r2SCAN+U shifted to the HSE06 gap predicts that K3U4O12 (space group R-3m) has a static refractive index n(0) of 2.02, an electronic part of the relative permittivity (εel) of 4.09, a n(589 nm) of 2.08, a long-wavelength birefringence of 0.003, a birefringence Δn at 589 nm of 0.004 and a Vd of 24.